formula & symmetry & case & method & result \\
\hline
tetragonal BFe2Ni & I-4, #82 & under uniaxial strain of +3% in the [100] direction & DFT (PBEsol) & total magnetic moment per atom 1.0 μB per atom \\
trigonal CuLi14MnO9 & P3, #143 & biaxially strained by +3% in the (0001) plane & SevenNet-0 (machine-learned potential) & volume 10 Å^3/atom \\